Calculated properties

## monoclinic (P21/c) Hf0.5Zr0.5O2 where La occupies 12.5% of the cation sites and F occupies 6.25% of the anion sites, 0 GPa, Hf14Zr14La4O60F4 quasirandom supercell, single configuration
r²SCAN+rVV10 results
ECN(La): 6.8
mean bond length at La sites: 2.382 Å
ECN(Hf): 6.6
mean bond length at Hf sites: 2.130 Å
ECN(Zr): 6.6
mean bond length at Zr sites: 2.144 Å

## lanthanum and tungsten co-doped Hf0.5Zr0.5O2, monoclinic P21/c polymorph, 12.5% and 6.25% of cation sites respectively, 0 GPa, Hf13Zr13La4W2O64 quasirandom supercell, single configuration
r²SCAN+rVV10 results
remark: the monoclinic phase is strongly distorted
ECN(La): 6.8
mean bond length at La sites: 2.399 Å
ECN(Hf): 6.1
mean bond length at Hf sites: 2.106 Å
ECN(Zr): 6.1
mean bond length at Zr sites: 2.129 Å

## tetragonal (P42/nmc) ZrO2 with La on 6.25% of the cation sites and Ta on 6.25% of the cation sites, clamped to the polar phase's (001) plane at 0% biaxial strain, in its own lowest orientation, one quasi-random Zr28La2Ta2O64 cell
r²SCAN+rVV10 results
ECN(La): 7.8
mean bond length at La sites: 2.414 Å
ECN(Zr): 6.4
mean bond length at Zr sites: 2.145 Å
ECN(Ta): 5.0
mean bond length at Ta sites: 1.955 Å

## antipolar Pbca polymorph of Hf0.5Zr0.5O2 co-substituted with lanthanum (12.5% of metal sites) and silicon (6.25% of metal sites) and compensated by oxygen vacancies (3.12% of oxygen sites), 0 GPa, Hf13Zr13La4Si2O62 quasirandom supercell, single configuration
r²SCAN+rVV10 results
ECN(La): 7.1
mean bond length at La sites: 2.431 Å
ECN(Hf): 6.5
mean bond length at Hf sites: 2.130 Å
ECN(Zr): 6.3
mean bond length at Zr sites: 2.133 Å